Compound & Symmetry & Functional & Result \\
\hline
AgSbH2Cl8 & C2/m & r²SCAN+rVV10 & formation energy relative to the convex hull 7 meV atom⁻¹; cohesion energy 2.56 eV atom⁻¹; crystal density 3.05 g/cc; heat of formation with spin-orbit effects included -0.791 eV atom⁻¹ \\
Nb$_{10}$CaO$_{18}$ & Pc & r2SCAN meta-GGA & m$_e$* at 16° from the ab-plane normal 0.82 m_e; m$_e$* (16° from [100]) 1.6 m_e; electron effective mass along the b axis 1.6 m_e \\
Ta$_2$Sr$_2$O$_7$ & C2/m & r2SCAN meta-GGA & elastic stiffness constant C$_{44}$ 36.3 GPa; elastic stiffness constant C$_{55}$ 38.6 GPa; elastic stiffness constant C$_{66}$ 21.6 GPa; elastic stiffness constant C$_{15}$ -20.2 GPa; elastic stiffness constant C$_{25}$ 12.7 GPa; elastic stiffness constant C$_{35}$ -3.9 GPa \\
YIrAs & I41md & r2SCAN meta-GGA & imaginary dielectric function ε$_2$ (interband only) at 3 eV 9.7; imaginary dielectric function ε$_2$ (interband only) at 5 eV 8.0 \\